Computed values

1. polar Pca2₁ phase of Hf0.25Zr0.75O2 with 6.25 cat.% Ca and compensating vacancies on 3.12% of O sites, stress-free, Zr23Hf7Ca2O62 SQS supercell, one configuration: DFT-PBEsol (remark: not checked against measurements) unit-cell parameter a 5.257 Å, b-axis length 5.047 Å, cell parameter c 5.105 Å
2. zinc blende GaN with Ca on 8.33% of the cation sites and Sn on 8.33% of the cation sites, stress-free, one quasi-random Ga40Ca4Sn4N48 cell: DFT (LDA) (remark: not checked against measurements) unit-cell parameter a 4.550 Å
3. Ca-doped wurtzite ZnS with Ca on 25% of cation sites, stress-free, Zn36Ca12S48 SQS supercell, one configuration: DFT-PBEsol (remark: not checked against measurements) unit-cell parameter a 3.948 Å, cell parameter c 6.264 Å
4. polar orthorhombic (Pca21) HfO2 with Y on 12.5% of the cation sites and W on 6.25% of the cation sites, stress-free, one quasi-random Hf26Y4W2O64 cell: DFT (LDA) (remark: not checked against measurements) unit-cell parameter a 5.213 Å, b-axis length 5.008 Å, cell parameter c 5.028 Å
5. Pca21-phase Hf0.5Zr0.5O2 doped with 6.25% Al and 3.12% Ti (cation-site basis) and containing 1.56% compensating O vacancies (O-site basis), stress-free, Zr15Hf14Al2TiO63 SQS supercell, one configuration: DFT-r2SCAN (remark: not checked against measurements) unit-cell parameter a 5.268 Å, b-axis length 5.017 Å, cell parameter c 5.063 Å
6. indium- and gadolinium-codoped wurtzite AlN, with 8.33% and 8.33% of cation sites occupied, respectively, stress-free, Al40In4Gd4N48 SQS supercell, one configuration: DFT-r2SCAN (remark: not checked against measurements) unit-cell parameter a 3.204 Å, cell parameter c 5.114 Å
7. (In, La) co-doped layered hexagonal AlN with 12.5% In and 12.5% La on the cation sites, layers held flat, stress-free, Al36In6La6N48 SQS supercell, one configuration: DFT-PBEsol (remark: not checked against measurements) unit-cell parameter a 3.457 Å, cell parameter c 4.536 Å
8. perovskite-type SrZrO3 in which lanthanum replaces 1 of the strontium atoms and nitrogen replaces 1 of the oxygen atoms in 8 formula units, lowest-energy configuration found, zero stress, space group Pm, pseudocubic axes with a ≤ b ≤ c: DFT-PBEsol (remark: not checked against measurements) cell parameter a 4.087 Å, cell length b 4.091 Å, unit-cell edge length c 4.098 Å, cell volume per formula unit 68.50 Å3, average cation–anion–cation bond angle between linked octahedra 154.1 degrees, largest departure of a unit-cell angle from 90° 0.7 degrees
9. In+Y co-substituted rocksalt AlN (cation-site fractions: 12.5% In, 12.5% Y), stress-free, Al36In6Y6N48 SQS supercell, one configuration: DFT (LDA) (remark: not checked against measurements) unit-cell parameter a 4.235 Å
10. layered hexagonal (held flat) Al0.75Sc0.25N with Zn on 4.17% of the cation sites and Zr on 4.17% of the cation sites, stress-free, one quasi-random Al32Sc12Zr2Zn2N48 cell: DFT-r2SCAN (remark: not checked against measurements) unit-cell parameter a 3.424 Å, cell parameter c 4.308 Å
11. zinc blende AlN with C on 2.08% of the anion sites and O on 2.08% of the anion sites, stress-free, Al48CN46O cell: DFT-r2SCAN (remark: not checked against measurements) unit-cell parameter a 4.375 Å
12. Pb-alloyed BaTiO3 perovskite with 2 Pb on the Ba sublattice per 8 formula units, single SQS realization, lattice and atoms fully relaxed at zero pressure, Cm, axes a_pc ≤ b_pc ≤ c_pc: DFT (LDA) (remark: not checked against measurements) cell parameter a 3.921 Å, cell length b 3.921 Å, unit-cell edge length c 3.971 Å, cell volume per formula unit 61.05 Å3, average cation–anion–cation bond angle between linked octahedra 173.4 degrees, largest departure of a unit-cell angle from 90° 0.1 degrees
13. zinc blende ZnO with Hf on 4.17% of the cation sites and compensating vacancies on 4.17% of the cation sites, stress-free, one quasi-random Zn44Hf2O48 cell: r2SCAN+rVV10 (remark: not checked against measurements) unit-cell parameter a 4.533 Å
14. layered hexagonal (held flat) ZnS with Mg on 25% of the cation sites, stress-free, one quasi-random Zn36Mg12S48 cell: DFT-PBEsol (remark: not checked against measurements) unit-cell parameter a 4.032 Å, cell parameter c 5.552 Å
15. polar Pca2₁ phase of Hf0.75Zr0.25O2 with 3.12 cat.% Mg and compensating vacancies on 1.56% of O sites, stress-free, Hf23Zr8MgO63 SQS supercell, one configuration: DFT (LDA) (remark: not checked against measurements) unit-cell parameter a 5.181 Å, b-axis length 4.985 Å, cell parameter c 5.017 Å
16. Cd-doped wurtzite ZnS with Cd on 16.7% of cation sites, stress-free, Zn40Cd8S48 SQS supercell, one configuration: DFT-HSE06 (remark: not checked against measurements) unit-cell parameter a 3.889 Å, cell parameter c 6.358 Å